DFT results

* Si (space group Fd-3m), tungsten on the silicon site at the undissociated 60° dislocation, Burgers vector 1/2⟨110⟩, line along ⟨110⟩, glide plane (111), core structure: glide set, with a 5/7 ring and its core atoms paired along the line, one defect per 15.4 Å of line: DFT-r2SCAN distance from W to its nearest atom (at the core, charge 0) 2.42 Å, Löwdin charge of W (at the core, charge 0) 0.22 e, distance of its best site from the core's centre (charge 0) 1.7 Å, excess Voronoi volume of its best site in the clean core (charge 0) 2.6 %